MnFeAuAl (space group #216), Co_Au, 1 of 8 replaced | DFT-PBEsol | N(E) within ~0.4 eV of E_F 0.609 states/eV per atom | electron spin polarization in an energy window around E_F 27.65 % | total spin magnetic moment of the cell 37.81 μB | highest spin moment of any atom 3.022 μB
TaWS2Se2 (space group P-6m2), Bi substituting for Se, 1 in 8 | PBE+D3(BJ) (remark: doubtful) | N(E) within ~0.4 eV of E_F 0.468 states/eV per atom
B2 nickel monoaluminide | DFT (LDA) | N(E) within ~0.4 eV of E_F 0.418 states/eV per atom
TiW (space group #221), Ti_W[0], 32 atoms/cell | DFT-PBEsol | N(E) within ~0.4 eV of E_F 1.453 states/eV per atom
ThAu (space group Cmcm), neutral Au interstitial, 24-atom cell | DFT (LDA) | N(E) within ~0.4 eV of E_F 0.948 states/eV per atom
α′-Ag₃In (space group #221), Ge_In, 1 of 8 replaced | DFT-PBE (remark: doubtful) | N(E) within ~0.4 eV of E_F 0.342 states/eV per atom
OsPt₄ (space group #166), V_Os[0], 35 atoms/cell | PBE+rVV10L | N(E) within ~0.4 eV of E_F 1.158 states/eV per atom
GaAl₁₁ (space group #38), Ga_Al[0] (site 8 of 8), 36 atoms/cell | DFT-PBEsol | N(E) within ~0.4 eV of E_F 0.385 states/eV per atom
Hf₃MoC₄ (space group #166), V_C[0] (next to 6 Hf), 32 atoms/cell | DFT-PBE | N(E) within ~0.4 eV of E_F 0.246 states/eV per atom
Ti₂RuAl (space group #123), Ga_Al, 25% Ga substitution | DFT (LDA) (remark: doubtful: the average over energy may be far from the value at the Fermi level itself, and can even change the other way) | N(E) within ~0.4 eV of E_F 0.827 states/eV per atom
Ru₃RhAl₄ (space group #229) | DFT-PBEsol | N(E) within ~0.4 eV of E_F 0.654 states/eV per atom
RhIrO₄ (space group #65), V_Ir[0], 24 atoms/cell | revPBE | N(E) within ~0.4 eV of E_F 0.666 states/eV per atom
ZrVCoSi2 (space group I-4m2) | DFT (LDA) | N(E) within ~0.4 eV of E_F 0.978 states/eV per atom | electron spin polarization in an energy window around E_F 11.01 % | highest spin moment of any atom 0.774 μB
ZrTiGe₂Si₂ (space group #3) | DFT (r2SCAN) | N(E) within ~0.4 eV of E_F 0.344 states/eV per atom
Mg₅Zn (space group #10), Ag_Zn, 1 of 4 replaced | DFT-PBEsol | N(E) within ~0.4 eV of E_F 0.363 states/eV per atom
Mo₃Al (space group #71) | PW91 | N(E) within ~0.4 eV of E_F 0.725 states/eV per atom
NiCuAl (space group #156), Al_Ni[0], 27 atoms/cell | DFT (r2SCAN) | N(E) within ~0.4 eV of E_F 0.509 states/eV per atom
Sr2TiNbO6 (space group I4/m), Ca substituting for Sr, 1 in 6 | AM05 | N(E) within ~0.4 eV of E_F 0.212 states/eV per atom
MoAlB MAB phase, W_Mo, 10% W substitution | DFT-PBEsol | N(E) within ~0.4 eV of E_F 0.223 states/eV per atom
Si₅C₄Ge (space group #8) | WC | N(E) within ~0.4 eV of E_F 0.099 states/eV per atom
HfSeTe (space group #156), P_Se, 1 of 9 replaced | DFT-PBEsol | N(E) within ~0.4 eV of E_F 0.212 states/eV per atom
Pt₂Ni₂Cd₃Sn₃ (space group #6) | AM05 | N(E) within ~0.4 eV of E_F 0.349 states/eV per atom
C15 NbCr₂, Mo_Cr, 1 of 16 replaced | DFT-PBEsol (remark: doubtful) | N(E) within ~0.4 eV of E_F 1.027 states/eV per atom
Ta3NiSi4 (space group Pm), As substituting for Si (next to 2 Ni, 3 Si and 4 Ta), 6.25% As | DFT (r2SCAN) | N(E) within ~0.4 eV of E_F 0.424 states/eV per atom